Formula, System, Method, Remark, Share of the valence band maximum on layer 6 from the bottom [%], Conduction band minimum relative to the vacuum above (at 0.56 of the way from Γ to K) [eV], Share of the conduction band minimum on layer 1 from the bottom [%], Share of the conduction band minimum on layer 2 from the bottom [%], Share of the conduction band minimum on layer 3 from the bottom [%], Share of the conduction band minimum on layer 4 from the bottom [%]
a 6-layer stack of WSe2 in AbA CaC AbA CaC AbA BcB stacking, "sites lettered from the bottom, anions in capitals", r²SCAN+rVV10, not checked against measurements, 7, -3.896, 6, 22, 26, 30